Computed values

crystal; symmetry; theory; volume [Å³ per atom]
HfVMo; Imma; DFT-r2SCAN; 17.0